Crystal & Case & Theory & Remark & Initial-state O 1s binding energy relative to the average for oxygen in the defect-free film [eV] & Initial-state O 1s core-level shift (CLS) from the same atom's binding energy in the pristine structure [eV] \\
\hline
In-Ga-Zn oxide (amorphous, 3:1:1 metal atomic ratio) & O atom (bonded to 2 Ga and 1 Zn; 3.74 Å from the defect) at interstitial H (charge -1; as H on metal; nearest metals In at 1.9 Å, In at 2.0 Å, In at 2.7 Å, Zn at 2.9 Å and In at 3.2 Å) & r2SCAN meta-GGA & not checked against measurements; a learned potential made the glass; usually not the lowest form at this charge; includes a lasting rearrangement of the glass; without the cell's charged background, about 0.2 eV higher per unit of positive charge; with the core hole its sign may differ & -0.07 & -0.36 \\
In-Ga-Zn oxide (amorphous, 4:2:3 metal atomic ratio) & O atom (bonded to 1 In and 2 Ga; 2.58 Å from the defect) at interstitial H (charge -1; as H on metal; nearest metals In at 1.9 Å, Ga at 2.0 Å, Ga at 2.1 Å, Ga at 2.8 Å and Zn at 3.4 Å) & r2SCAN meta-GGA & not checked against measurements; a learned potential made the glass; usually not the lowest form at this charge; without the cell's charged background, about 0.2 eV higher per unit of positive charge; with the core hole its sign may differ & 0.01 & 0.01 \\